First-principles data

| compound | symmetry | case | theory | remark | formation enthalpy [eV atom⁻¹] | measured |
|---|---|---|---|---|---|---|
| TiGe₂ (titanium digermanide) | I4/mmm | - | optB88-vdW | - | -0.18 | - |
| Si₇C | Cm | - | PBEsol | - | 0.20 | - |
| L10 MnGa | - | - | PBEsol | - | -0.15 | - |
| 2H-CuInO2 | P63/mmc | - | LDA | doubtful: it includes the strain energy of another functional's geometry | -1.29 | - |
| intermetallic Fe₄PtNi₃ | P4/mmm | - | PBEsol | - | -0.09 | - |
| intermetallic YCrCo₄ | Immm | - | PBE | - | 0.02 | - |
| ordered InTe₀.₅Se₀.₅ | R3m | - | r2SCAN+rVV10 | doubtful: it includes the strain energy of another functional's geometry | -0.52 | - |
| SnMgSi₂O₆ | C2/c | - | SevenNet-0 (machine-learned potential) | - | -2.47 | - |
| vanadium indium oxide (V₂InO₄) | Fd3̄m | - | PBEsol | not the ground state; doubtful: it includes the strain energy of another functional's geometry | -1.97 | - |
| In3Ga2AlSb6 | P3m1 | P3m1 order with 25% unlike pairs | PBEsol+D3(BJ) | doubtful: it includes the strain energy of another functional's geometry | 0.01 | - |
| zirconium tantalum silicide (ZrTa₃Si₄) | Pmmm | - | PET-OMat-S (machine-learned potential) | - | -0.28 | - |
| intermetallic W₂Ni | I4/mmm | - | PET-OMat-S (machine-learned potential) | - | 0.27 | - |
| ordered Ta₀.₂₅Nb₀.₇₅P | R3̄m | - | r2SCAN+SOC | doubtful: it includes the strain energy of another functional's geometry | -0.65 | - |
| SnS2 | I-42d | - | LAK | doubtful: it includes the strain energy of another functional's geometry | -0.48 | SnS2 (hexagonal, P-3m1): formation enthalpy -153.6 kJ/mol, or -0.5307 eV/atom (298.15 K) |
| CuCNS | P63mc | - | PBE | - | 0.14 | - |
| PtReS₃Se | P3m1 | - | PBE+D3(BJ) | - | -0.12 | - |